Simulation summary

tetragonal BeCaO2 (I-42d), +1.5% biaxial strain in the (001) plane
functional: vdW-DF3-opt1
atomic volume: 10.1 Å³ per atom

NiPtCo6 (P4/nmm)
functional: SevenNet-0 (machine-learned potential)
bulk modulus B: 196 GPa

rhombohedral Cu3TaS3Te (R3m), -2% uniaxial strain along [1-100]
functional: r²SCAN
average electron effective mass: 1.10 m0

trigonal Ti2W2Cu3 (P3m1)
functional: HISS
atomic volume: 14.0 Å³ per atom

triclinic CuAgZnBr4 (P1), P1 order with 67% unlike pairs
functional: PBEsol
average electron effective mass: 0.23 m0

trigonal CuZnO2 (P3m1), +1% uniaxial strain along [1-100]
functional: r²SCAN
length of lattice vector a: 3.212 angstrom
lattice parameter c: 5.243 angstrom
ρ: 5.747 g/cc
mean nearest-neighbour (NN) spacing: 1.943 angstrom
minimum distance from Zn to its nearest neighbors: 1.949 angstrom
distance from Zn to its farthest first-shell neighbor: 2.006 angstrom

tetragonal Au4TeSe5 (I4/m)
functional: r²SCAN
remark: doubtful: two programs disagree under PBEsol
mean nearest-neighbour (NN) spacing: 2.695 angstrom

trigonal CaPdPO6 (P312)
functional: HSE06
remark: doubtful: the average over energy may be far from the value at the Fermi level itself, and can even change the other way
average DOS within approximately ±0.2 eV of the Fermi level: 0.432 states/eV per atom

tetragonal TaIr3Ga2 (P4/mmm), at 5 GPa
functional: r²SCAN-L
average DOS within approximately ±0.2 eV of the Fermi level: 0.279 states/eV per atom

NbMoF6 (R-3), on the lattice of VMoF6
functional: PBEsol
magnetic moment: 0.12 μB/atom

tetragonal WMoRu2 (P4/mmm)
functional: rMS-RPBEl
atomic volume: 14.6 Å³ per atom

rhombohedral Fe4PtAl2 (R-3m), at 2 GPa
functional: PBEsol+DMFT
maximum PM-phase persistent d-shell moment: 1.965 μB
largest instantaneous d-electron local moment: 2.413 μB

monoclinic ZrV2Te4 (C2/m)
functional: PBEsol
remark: not the ground state
average of the 8 shortest interatomic distances from the Zr site: 2.915 angstrom

trigonal VMo2TaSe8 (P3m1), +1.5% uniaxial strain along [11-20]
functional: mBEEF
magnetic moment: 0.15 μB/atom

tetragonal Co2Pt2Ni3Al7 (P4/mmm), -1% biaxial strain in the (001) plane
functional: PBEsol
atomic volume: 12.3 Å³ per atom

rhombohedral Pb4SnSe3Te2 (R3m), +1.5% biaxial strain in the (11-20) plane
functional: r²SCAN
remark: doubtful: the cells may differ in a second way, such as a distortion that only some of them made, so their differences needn't come from the stated change
energy difference ΔE with respect to the unstrained lattice: 0.445 meV atom⁻¹
half-trace of the in-plane stress tensor (compression negative): 0.672 GPa